Computed values

bare Ru(0001) versus methylated amorphous SiO2 (SiOCH model) with 2.8 Si-CH3 per nm² and 1.4 OH per nm², initial uptake of bis(acetylacetonato)dicarbonylruthenium after the inhibitor (dimethylamino)trimethylsilane (100 Pa; a layer with a one-molecule gap in each cell wherever it stays, which leaves SiOCH with none), precursor gas at 10 Pa by transition-state theory on r2SCAN+rVV10 (no better than guessing on published processes) (remark: this method missed its lab check on sticking probabilities; first steps on ideal surfaces, not a film's selectivity; one patch of a glass that a learned potential made; the slab may have a lower form; this approach missed its lab check on selectivity; uptake on Ru(0001) may be too high) -> log10 of the uptake rate on Ru(0001) over that on SiOCH (250 °C) 10.6, log10 of the uptake rate on Ru(0001) over that on SiOCH (350 °C) 10.0